PBEsol predicts that ZrPd$_2$O$_6$ (P-31m, no. 162) has a hole effective mass m$_h$* harmonically averaged over directions of 1.374 m₀, a polycrystalline shear modulus in the Voigt-Reuss-Hill approximation of 88.16 GPa, an isotropic Young's modulus in the Voigt–Reuss–Hill (VRH) scheme of 232.5 GPa, an elastic stiffness c11 of 348.2 GPa and an elastic stiffness c12 of 175.8 GPa. mBEEF predicts that AcZnPO (P4/nmm) has a hole effective mass m$_h$* harmonically averaged over directions of 0.447 m₀. PBEsol predicts that Pb$_4$CdS$_5$ (I4/m, no. 87) has a hole effective mass m$_h$* harmonically averaged over directions of 0.317 m₀, a polycrystalline shear modulus in the Voigt-Reuss-Hill approximation of 27.99 GPa, an isotropic Young's modulus in the Voigt–Reuss–Hill (VRH) scheme of 72.71 GPa, an elastic stiffness c11 of 119.5 GPa and an elastic stiffness c12 of 43.35 GPa. vdW-DF-cx predicts that YCuS$_2$ (P3m1, no. 156) has a hole effective mass m$_h$* harmonically averaged over directions of 0.465 m₀. r2SCAN gives tetragonal SrTiO3 (I4/mcm) (remark: doubtful) a hole effective mass m$_h$* harmonically averaged over directions of 1.285 m₀. SG4 predicts that K$_2$HgTe$_2$ (C2/m, no. 12) has a hole effective mass m$_h$* harmonically averaged over directions of 1.017 m₀. PBEsol gives Rb$_2$ZrCl$_4$Br$_2$ (C2/m, no. 12) (remark: doubtful) a hole effective mass m$_h$* harmonically averaged over directions of 1.757 m₀. PBEsol gives Sr$_3$P$_2$ (P-3m1, no. 164) a hole effective mass m$_h$* harmonically averaged over directions of 0.349 m₀. WC predicts that ordered Ba$_{0.5}$Sr$_{0.5}$ZnO$_2$ (Amm2, no. 38) has a hole effective mass m$_h$* harmonically averaged over directions of 1.117 m₀ and a highest Γ-point phonon frequency of the simulation cell of 662.4 cm^-1. HSE06 predicts that Cs2BaSrTe2F2 (P4mm) (remark: doubtful) has a hole effective mass m$_h$* harmonically averaged over directions of 1.382 m₀. r2SCAN+D3(BJ) gives a free-standing 2D crystal of ordered InTe$_{0.5}$Se$_{0.5}$ (Cm, no. 8) (layer count 1) a hole effective mass m$_h$* harmonically averaged over directions of 0.846 m₀. WC predicts that BaMgS$_2$ (Pmmn, no. 59) has a hole effective mass m$_h$* harmonically averaged over directions of 0.554 m₀. r2SCAN predicts that a free-standing 2D crystal of SnAt$_2$ (P6$_3$mc, no. 186) (3-layer slab) has a hole effective mass m$_h$* harmonically averaged over directions of 2.052 m₀. r2SCAN predicts that BaCuBiSe$_3$ (P2$_1$/m, no. 11) (remark: doubtful) has a hole effective mass m$_h$* harmonically averaged over directions of 1.381 m₀. PBEsol gives LaYTa2O8 (C2) a hole effective mass m$_h$* harmonically averaged over directions of 2.082 m₀, a polycrystalline shear modulus in the Voigt-Reuss-Hill approximation of 69.67 GPa, an isotropic Young's modulus in the Voigt–Reuss–Hill (VRH) scheme of 181.6 GPa, a highest Γ-point phonon frequency of the simulation cell of 796.8 cm^-1, an YTaO$_4$–LaTaO$_4$ mixing energy (C2/c endmembers as reference) of 11.76 meV atom⁻¹ and a Poisson's ratio (Hill) of 0.303. PBEsol predicts that MgAl$_2$S$_2$Se$_2$ (P1, no. 1) (remark: doubtful) has a hole effective mass m$_h$* harmonically averaged over directions of 1.386 m₀. LDA gives SrZn$_2$F$_6$ (C2/m, no. 12) (remark: doubtful) a hole effective mass m$_h$* harmonically averaged over directions of 7.001 m₀. vdW-DF3-opt2 predicts that Na2PbGeCl6 (R3) has a hole effective mass m$_h$* harmonically averaged over directions of 0.753 m₀. r2SCAN predicts that Cs2ZnSnSe4 (I-42m) has a hole effective mass m$_h$* harmonically averaged over directions of 0.690 m₀, a polycrystalline shear modulus in the Voigt-Reuss-Hill approximation of 12.18 GPa, an isotropic Young's modulus in the Voigt–Reuss–Hill (VRH) scheme of 30.80 GPa, an elastic stiffness c11 of 36.51 GPa, an elastic stiffness c12 of 11.02 GPa and an elastic stiffness c13 of 7.20 GPa. PBEsol+D3 gives Al$_6$AsSb$_5$ (C2, no. 5) a hole effective mass m$_h$* harmonically averaged over directions of 0.199 m₀. r2SCAN+rVV10 predicts that CsTiTeSe (Cc) (remark: doubtful) has a hole effective mass m$_h$* harmonically averaged over directions of 3.900 m₀. PBEsol predicts that hexagonal LiO (P6$_3$/mmc, no. 194) (remark: doubtful) has a hole effective mass m$_h$* harmonically averaged over directions of 2.744 m₀. PBEsol predicts that Cs6RbKAu4P4 (Cm) has a hole effective mass m$_h$* harmonically averaged over directions of 1.084 m₀, a polycrystalline shear modulus in the Voigt-Reuss-Hill approximation of 7.00 GPa, an isotropic Young's modulus in the Voigt–Reuss–Hill (VRH) scheme of 18.77 GPa, a highest Γ-point phonon frequency of the simulation cell of 305.0 cm^-1, a Cs$_3$KAu$_2$P$_2$–Cs$_3$RbAu$_2$P$_2$ mixing energy (Pm endmembers as reference) of -0.174 meV atom⁻¹ and a Poisson's ratio (Hill) of 0.342. r2SCAN predicts that CuBiO2 (C2/m) (remark: doubtful) has a hole effective mass m$_h$* harmonically averaged over directions of 2.097 m₀. PBEsol gives CdGeO$_3$ (R-3c, no. 167) a hole effective mass m$_h$* harmonically averaged over directions of 1.909 m₀. PBEsol gives MgCd$_2$STe$_2$ (P3m1, no. 156) a hole effective mass m$_h$* harmonically averaged over directions of 0.227 m₀, a polycrystalline shear modulus in the Voigt-Reuss-Hill approximation of 13.52 GPa, an isotropic Young's modulus in the Voigt–Reuss–Hill (VRH) scheme of 36.75 GPa, an elastic stiffness c11 of 65.46 GPa and an elastic stiffness c12 of 32.88 GPa. r2SCAN predicts that SrCaSi (F-43m, no. 216) has a hole effective mass m$_h$* harmonically averaged over directions of 0.639 m₀. rev-vdW-DF2 gives ZrHf$_2$Se$_5$S (Cm, no. 8) a hole effective mass m$_h$* harmonically averaged over directions of 0.301 m₀, a polycrystalline shear modulus in the Voigt-Reuss-Hill approximation of 24.65 GPa, an isotropic Young's modulus in the Voigt–Reuss–Hill (VRH) scheme of 59.71 GPa, a highest Γ-point phonon frequency of the simulation cell of 287.5 cm^-1, a ZrHf$_2$Se$_6$–ZrHf$_2$S$_6$ mixing energy (P-31m endmembers as reference) of 1.223 meV atom⁻¹ and a Poisson's ratio (Hill) of 0.211. N12 gives NaH$_2$I (P2$_1$/m, no. 11) (remark: doubtful) a hole effective mass m$_h$* harmonically averaged over directions of 1.299 m₀. LDA gives a free-standing 2D crystal of ZrTeS$_4$ (P2/m, no. 10) (3-layer slab) (remark: doubtful) a hole effective mass m$_h$* harmonically averaged over directions of 0.149 m₀. r2SCAN gives ZrTi2Pd3GeSi2 (Cm) a hole effective mass m$_h$* harmonically averaged over directions of 0.725 m₀, a median optical transition energy E$_{med}$ of 2.775 eV and a Ti$_3$Pd$_3$GeSi$_2$–Zr$_3$Pd$_3$GeSi$_2$ mixing energy (Imm2 endmembers as reference) of 11.27 meV atom⁻¹. r2SCAN predicts that CdAt$_2$ (C2/m, no. 12) has a hole effective mass m$_h$* harmonically averaged over directions of 0.648 m₀.